Calculated properties

compound & space group & case & theory & remark & result \\
\hline
Zn$_3$BeTe$_4$ & No. 215 & (210) facet, outermost layer Be (out of ZnBe), subsurface Te, a half-occupied layer of Zn and Te, from the bulk band edges & HSE & - & CBM depth below vacuum 2.63 eV \\
SmOs$_4$B$_4$ & No. 86 & (100) facet, outermost layer a half-occupied layer of Sm, subsurface Os & r²SCAN & - & work function Φ 3.63 eV \\
hexagonal La2O3 & P-3m1 & vacancy of La next to a vacancy of O & HSE & - & trap level E$_t$ − E$_v$ (2-/-) 4.43 eV; trap depth E$_c$ − E$_t$ (2-/-) 0.87 eV; trap level E$_t$ − E$_v$ (3-/2-) 4.95 eV; trap depth E$_c$ − E$_t$ (3-/2-) 0.36 eV \\
Si & - & Se$_{\mathrm{Si}}$–B$_{\mathrm{Si}}$ pair & HSE & shallow levels aren't counted & highest stable charge state q$_{max}$ 1 e; min. stable charge state 0 e \\